DFT results

BaPdBi3 (Pmn21)
functional: r2SCAN+rVV10
plasma frequency: 3.53 eV
rms Fermi velocity: 5.22 ×10⁵ m/s
resistivity times mean free path: 23.6 ×10⁻¹⁶ Ω m²
lowest plasma frequency: 3.33 eV
highest plasma frequency: 3.80 eV
resistivity times mean free path along best axis: 22.0 ×10⁻¹⁶ Ω m²

Eu1 P2 Sn2 (R-3m, #166)
functional: r2SCAN+rVV10
plasma frequency: 1.27 eV
rms Fermi velocity: 3.69 ×10⁵ m/s
resistivity times mean free path: 123 ×10⁻¹⁶ Ω m²
lowest plasma frequency: 0.67 eV
highest plasma frequency: 1.48 eV
resistivity times mean free path along best axis: 92.9 ×10⁻¹⁶ Ω m²

Ca2 Ir2 Sb1 (C2/c, #15)
functional: r²SCAN
plasma frequency: 2.60 eV
rms Fermi velocity: 3.57 ×10⁵ m/s
resistivity times mean free path: 29.4 ×10⁻¹⁶ Ω m²
lowest plasma frequency: 1.65 eV
highest plasma frequency: 3.78 eV
resistivity times mean free path along best axis: 14.9 ×10⁻¹⁶ Ω m²

Ni1 Pt3 W1 (C2/c, #15)
functional: r²SCAN
plasma frequency: 3.30 eV
rms Fermi velocity: 2.78 ×10⁵ m/s
resistivity times mean free path: 14.2 ×10⁻¹⁶ Ω m²
lowest plasma frequency: 2.68 eV
highest plasma frequency: 3.94 eV
resistivity times mean free path along best axis: 11.0 ×10⁻¹⁶ Ω m²

Cu2 F1 S1 (R-3m, #166)
functional: r²SCAN
plasma frequency: 3.29 eV
rms Fermi velocity: 3.32 ×10⁵ m/s
resistivity times mean free path: 15.9 ×10⁻¹⁶ Ω m²
lowest plasma frequency: 2.32 eV
highest plasma frequency: 3.68 eV
resistivity times mean free path along best axis: 13.1 ×10⁻¹⁶ Ω m²

Cr4 Rh1 Ta5 (P4/mmm, #123)
functional: r²SCAN
plasma frequency: 3.99 eV
rms Fermi velocity: 4.01 ×10⁵ m/s
resistivity times mean free path: 13.7 ×10⁻¹⁶ Ω m²
lowest plasma frequency: 2.92 eV
highest plasma frequency: 4.43 eV
resistivity times mean free path along best axis: 11.0 ×10⁻¹⁶ Ω m²

Al2 Fr2 Sb3 (C2/m, #12)
functional: r2SCAN+rVV10
plasma frequency: 1.59 eV
rms Fermi velocity: 4.04 ×10⁵ m/s
resistivity times mean free path: 84.0 ×10⁻¹⁶ Ω m²
lowest plasma frequency: 0.31 eV
highest plasma frequency: 2.67 eV
resistivity times mean free path along best axis: 30.7 ×10⁻¹⁶ Ω m²

Ti5TaRu4 (P4/mmm)
functional: r²SCAN
plasma frequency: 4.05 eV
rms Fermi velocity: 4.29 ×10⁵ m/s
resistivity times mean free path: 14.2 ×10⁻¹⁶ Ω m²
lowest plasma frequency: 2.85 eV
highest plasma frequency: 4.53 eV
resistivity times mean free path along best axis: 11.4 ×10⁻¹⁶ Ω m²

As1 In2 Pd3 (Cmcm, #63)
functional: r²SCAN
plasma frequency: 4.40 eV
rms Fermi velocity: 5.40 ×10⁵ m/s
resistivity times mean free path: 15.8 ×10⁻¹⁶ Ω m²
lowest plasma frequency: 4.21 eV
highest plasma frequency: 4.50 eV
resistivity times mean free path along best axis: 15.4 ×10⁻¹⁶ Ω m²

As1 Mn2 O6 (P42/mnm, #136)
functional: r2SCAN+U
plasma frequency: 1.21 eV
rms Fermi velocity: 1.90 ×10⁵ m/s
resistivity times mean free path: 70.0 ×10⁻¹⁶ Ω m²
lowest plasma frequency: 0.77 eV
highest plasma frequency: 1.37 eV
resistivity times mean free path along best axis: 55.5 ×10⁻¹⁶ Ω m²

RuPtGa2 (P4/mmm)
functional: r²SCAN
plasma frequency: 5.57 eV
rms Fermi velocity: 8.43 ×10⁵ m/s
resistivity times mean free path: 13.9 ×10⁻¹⁶ Ω m²
lowest plasma frequency: 4.97 eV
highest plasma frequency: 5.84 eV
resistivity times mean free path along best axis: 12.0 ×10⁻¹⁶ Ω m²

VNi12Cu3 (P4/mmm)
functional: r²SCAN
plasma frequency: 3.21 eV
rms Fermi velocity: 2.25 ×10⁵ m/s
resistivity times mean free path: 13.2 ×10⁻¹⁶ Ω m²
lowest plasma frequency: 2.39 eV
highest plasma frequency: 3.55 eV
resistivity times mean free path along best axis: 11.5 ×10⁻¹⁶ Ω m²